With r²SCAN, we obtain for Sc2AlN3 in Immm (-3% biaxial strain in the (001) plane) a lowest optical phonon at the zone centre (negative if imaginary) of 228.1 cm⁻¹. Calculations on SnRu3YSi in P-6m2, #187 with GGA-PBE yield a lowest optical phonon at the zone centre (negative if imaginary) of -97.25 cm⁻¹. Calculations on TiLu4O4Se4 in C2/m, #12 with MACE-MPA-0 (machine-learned potential) yield a lowest optical phonon at the zone centre (negative if imaginary) of 59.17 cm⁻¹. Calculations on WRe in Cmmm (+2% biaxial strain in the (100) plane, other dimensions held) with SevenNet-l3i5 (machine-learned potential) yield a lowest optical phonon at the zone centre (negative if imaginary) of 53.11 cm⁻¹. With GGA-PBE, we obtain for AgAuO in F-43m, #216 a lowest optical phonon at the zone centre (negative if imaginary) of -297.2 cm⁻¹. With GGA-PBE, we obtain for NaH (sodium hydride) in Fm-3m, #225 (+2% biaxial strain in (001), no Poisson relaxation) a lowest optical phonon at the zone centre (negative if imaginary) of 426.0 cm⁻¹ and a mean electronic relative permittivity of 3.125. With PET-MAD-S 1.6 (machine-learned potential), we obtain for ScMgS2I in I-4m2, #119 (lattice fixed to that of MgScSe2I) a lowest optical phonon at the zone centre (negative if imaginary) of 36.85 cm⁻¹. With GGA-PBEsol, we obtain for ordered In0.75Ga0.25P in P-43m, #215 (-2.4% uniaxial deformation along [110]) a lowest optical phonon at the zone centre (negative if imaginary) of 62.42 cm⁻¹. Calculations on osbornite (titanium(III) nitride) (-2.4% uniaxial deformation along [111]) with GGA-PBE yield a lowest optical phonon at the zone centre (negative if imaginary) of 515.5 cm⁻¹. Calculations on PdGeAs in F-43m, #216 with r²SCAN yield a lowest optical phonon at the zone centre (negative if imaginary) of 116.3 cm⁻¹. Calculations on MgCaAsI in Pmm2, #25 with LDA yield a lowest optical phonon at the zone centre (negative if imaginary) of 22.25 cm⁻¹. Calculations on NbNiSi2 in Pmmm, #47 with MACE-MPA-0 (machine-learned potential) (remark: doubtful: it relaxed to a cell whose proportions differ from the given one's by over 8%) yield a lowest optical phonon at the zone centre (negative if imaginary) of -108.0 cm⁻¹. Calculations on Pd2Si (dipalladium silicide) in P-62m, #189 (at 7.5 gigapascals) with r²SCAN yield a lowest optical phonon at the zone centre (negative if imaginary) of 51.02 cm⁻¹. Calculations on TaW6Mo in R-3m with EAM (force field) yield a lowest optical phonon at the zone centre (negative if imaginary) of 114.5 cm⁻¹. Calculations on ordered Sn0.4Si0.1Ge0.5 in Imm2, #44 with MACE-MPA-0 (machine-learned potential) yield a lowest optical phonon at the zone centre (negative if imaginary) of 33.45 cm⁻¹. Calculations on PtHf4C4Sn in P3m1, #156 with PET-OMat-S (machine-learned potential) yield a lowest optical phonon at the zone centre (negative if imaginary) of 31.54 cm⁻¹. Calculations on Ta3Ge5 in Pmmm with PET-OMat-S (machine-learned potential) yield a lowest optical phonon at the zone centre (negative if imaginary) of 36.13 cm⁻¹. With PBE+D3(BJ), we obtain for WS2 (tungsten(IV) sulfide) in P6_3/mmc, #194 (under biaxial strain of +3.6% in the (0001) plane) a lowest optical phonon at the zone centre (negative if imaginary) of 26.95 cm⁻¹. Calculations on ZB indium monoarsenide (+2.4% biaxial strain in (111), no Poisson relaxation) with GFN1-xTB (tight binding) yield a lowest optical phonon at the zone centre (negative if imaginary) of 208.1 cm⁻¹. Calculations on MgZnSe2 in R3m with GGA-PBEsol yield a lowest optical phonon at the zone centre (negative if imaginary) of 50.70 cm⁻¹. Calculations on Zn2HgCdS4 in P3m1, #156 (+2.4% biaxial strain in (0001), no Poisson relaxation) with GGA-PBEsol yield a lowest optical phonon at the zone centre (negative if imaginary) of 29.31 cm⁻¹. With GFN1-xTB (tight binding), we obtain for InAl3As4 in P-4m2 (on the lattice of GaAl3As4) a lowest optical phonon at the zone centre (negative if imaginary) of -42.00 cm⁻¹. With MACE-MPA-0 (machine-learned potential), we obtain for Pb2Rh3Te2 in R-3m, #166 a lowest optical phonon at the zone centre (negative if imaginary) of -29.19 cm⁻¹. Calculations on a two-dimensional (2D) nanosheet of AuBr (aurous bromide) with SevenNet-l3i5 (machine-learned potential) (remark: doubtful: it relaxed to a cell whose proportions differ from the given one's by over 8%) yield a lowest optical phonon at the zone centre (negative if imaginary) of 29.57 cm⁻¹.